## cubic ordered Sn₀.₆₂₅Si₀.₃₇₅ in P-43m
GGA-PBE results
bulk modulus: 49 GPa